[DFT (r2SCAN)] BAs (space group F-43m), in shear on (111) along [11-2], other stresses relaxed: shortest B–As bond length at peak stress among bonds present in the unstrained crystal = 2.04 Å, maximum B–As bond length at peak stress (bonds as defined in the unstrained crystal) = 2.22 Å